DFT results

With B3LYP-D4/C-PCM with 12 explicit outer waters, we obtain for aqueous [Y(C2H4NO2)(OH)(H2O)5]⁺ (dodecahedral, singlet, ligand bound by 1 amine N and 1 carboxyl O; ligand, in any protonation state: glycinate) an Y–O(ligand carboxyl) bond distance (mean) of 2.364 Å, a ⟨r(Y–N_amine)⟩ of 2.504 Å, an average Y–OH bond length of 2.280 Å, an average Y–O distance to the coordinated water molecules of 2.450 Å, a number of H-bonds donated to outer-shell waters of 11 and a number of solute–outer water hydrogen bonds with the solute as acceptor of 6.